Simulation summary

Within r²SCAN, an O atom (bonded to 3 In; 2.70 Å from the defect) at an O vacancy holding one H (charge +1; as H on metal; the missing O was bonded to 2 In and 1 Ga; nearest metals In at 2.0 Å, Ga at 2.0 Å, In at 2.1 Å, Ga at 3.0 Å and In at 3.5 Å) in amorphous InGaZnO4 of low density (5.24 g/cm³) (remark: not checked against measurements; a learned potential made the glass; without the cell's charged background, about 0.2 eV higher per unit of positive charge; with the core hole its sign may differ) is found to have an initial-state O 1s binding energy relative to the average for oxygen in the defect-free film of 0.18 eV and an initial-state O 1s core-level shift (CLS) from the same atom's binding energy in the pristine structure of 0.05 eV.